First-principles data

When KRbCo₂F₆ (No. 225) is calculated with PET-OMat-S (machine-learned potential), the lowest ω_opt(Γ) (< 0 if imaginary) is 73.53 1/cm.
When Sc₂GaAl₃N₆ (No. 8) is calculated with SevenNet-l3i5 (machine-learned potential), the volume is 12 A^3/atom.
When Ta₂NbC₃ (No. 187) is calculated with PET-OMAD-S (machine-learned potential), the elastic tensor component C44 is 85.34 GPa.
When ordered Ge₁.₅Si₁.₅N₄ (No. 146) (uniaxial strain ∥ [0001]: +0.75%) is calculated with DFT (PBEsol) (remark: doubtful), the directionally averaged hole effective mass (harmonic mean) is 1.317 m0.